Computed values

Calculations on the reaction O-H* + HfCp2Me2 → O-Hf(C5H5)2Me* + CH4 (HfCp2Me2 = bis(cyclopentadienyl)dimethylhafnium) on wz-CoO(0001) with 5.7 bridging OH nm⁻², as a model of the native oxide on cobalt (cell footprint 1.40 nm²) with r²SCAN+rVV10 (remark: not checked against measurements) yield a reaction energy (from the separated reactants to the adsorbed products) of -2.10 eV, a reaction energy (from the separated reactants to the separated products) of -1.74 eV, a reaction energy (from the separated reactants to the separated products, with the surface annealed) of -2.44 eV and a desorption energy of the gaseous product of 0.37 eV. With transition-state theory on r²SCAN+rVV10, we obtain for the reaction Ru(EtCp)2 → C14H17Ru* + H* (by C-H scission; Ru(EtCp)2 = bis(ethylcyclopentadienyl)ruthenium) at a full inhibitor layer of acetic acid (bound by AcOH + OH* → C2H3O2* + H2O; 3.8 per nm²) on disordered RuO2 layer on Ru(0001), with 3.8 OH per nm² (a model of ruthenium's native oxide) (1.57 nm² cell, gas at 10 Pa) (remark: not checked against measurements; an unconfirmed saddle; one patch of a glass that a learned potential made; with estimated vibrations) a Arrhenius activation energy of the reaction from the adsorbed state (250 °C) of 1.75 eV, a log10 of the prefactor of the reaction from the adsorbed state in s⁻¹ (250 °C) of 13.5, a log10 of the rate constant of the reaction from the adsorbed state in s⁻¹ (250 °C) of -3.3, a log10 of the reverse rate constant in s⁻¹ (250 °C) of 5.5 and a log10 of the forward rate per site in s⁻¹, ignoring the reverse reaction (250 °C) of -7.0. Calculations on the reaction Mo(cht)(CO)2* + H2 → Mo(cht)(CO)(H2)* + CO on Mo(cht)(CO)3-dosed a-Ta2O5, 4.7 OH/nm², i.e. Mo(cht)(CO)3 → Mo(cht)(CO)2* + CO (cell footprint 1.27 nm²) with r²SCAN+rVV10 (remark: not checked against measurements; one patch of a glass that a learned potential made; the slab has a lower form) yield a reaction energy (from the separated reactants to the adsorbed products) of 1.01 eV, a reaction energy (from the separated reactants to the separated products) of 1.49 eV and a desorption energy of the gaseous product of 0.48 eV. With rev-vdW-DF2//r²SCAN+rVV10, we obtain for the reaction [C2H3O2]* + MoO2Cl2 → Cl* + [C2H3O2]MoO2Cl* at a full inhibitor layer of acetic acid (bound by AcOH → C2H3O2* + ½ H2; 7.2 per nm²) on clean Pt(111) (cell footprint 1.67 nm²) (remark: not checked against measurements; a product has no bond to the surface, and might desorb) a reaction energy (from the separated reactants to the adsorbed products) of -0.45 eV. With ωB97M-V//r²SCAN+rVV10, we obtain for bis(ethylcyclopentadienyl)ruthenium adsorbed on a full inhibitor layer of aniline (bound by aniline → C6H6N* + H*; 1.4 per nm²) on dried a-SiO2 with strained, exposed Si sites and 1.4 free OH/nm² (cell footprint 1.45 nm²) (remark: not checked against measurements; one patch of a glass that a learned potential made; the slab has a lower form) a molecular adsorption energy (negative if bound) of -1.09 eV. With optB88-vdW//r²SCAN+rVV10, we obtain for the reaction Zr(NMe2)4 → C8H23N4Zr* + H* (by C-H scission; Zr(NMe2)4 = tetrakis(dimethylamido)zirconium) at a full inhibitor layer of butanethiol (bound by BuSH → C4H9S* + ½ H2; 6.1 per nm²) on clean W(110) (cell footprint 1.48 nm²) (remark: not checked against measurements; from a constrained structure, not a true saddle) a transition-state energy (relative to the separated reactants) of 6.65 eV, an activation barrier (from the adsorbed state) of 7.33 eV and a shift of the transition-state energy by the inhibitor (inhibited less uninhibited surface, each at its best site) of 9.73 eV. With transition-state theory on rev-vdW-DF2//r²SCAN+rVV10, we obtain for the reaction [CH3O]* + Ru(tmm)(CO)3 → [CH3O]Ru(tmm)(CO)2* + CO (Ru(tmm)(CO)3 = tricarbonyl(trimethylenemethane)ruthenium) at a full inhibitor layer of trimethoxy(phenyl)silane (bound by SiPh(OMe)3 → SiC8H11O2* + CH3O*; 1.1 per nm²) on clean TiN(100) (lateral cell area 1.78 nm², under 10 Pa of gas) (remark: not checked against measurements; from a constrained structure, not a true saddle; with estimated vibrations) a Arrhenius activation energy of the reaction from the adsorbed state (250 °C) of 1.96 eV, a log10 of the rate constant of the reaction from the adsorbed state in s⁻¹ (250 °C) of -5.8, a log10 of the reverse rate constant in s⁻¹ (250 °C) of 2.6 and a log10 of the reaction probability per collision (250 °C) of -19.5. With ωB97M-V//r²SCAN+rVV10, we obtain for Mo(CO)6 adsorbed on hydroxylated rutile SnO2(110), with 4.7 terminal OH and 4.7 bridging OH per nm² (cell footprint 1.29 nm²) (remark: not checked against measurements; sensitive to the slab's thickness) a molecular adsorption energy (negative if bound) of -0.46 eV.